| Crystal | Space group | System | Method | Remark | Substitutional energy [eV] |
|---|---|---|---|---|---|
| Ge₈SSe₃Te₄ | Pm | Te-site Bi (site 4 of 4), 1 in 8 | DFT-LDA | doubtful: it includes the strain energy of another functional's geometry | 0.97 |